Simulation summary

Task: estimate the PET-MAD-S 1.6 (machine-learned potential) result for Si2GeSn (P3m1) (+2.4% biaxial strain in the (10-10) plane, other dimensions held).
Answer: strain energy Es 13.71 meV/atom and mean in-plane normal stress in the tension-positive convention 3.540 GPa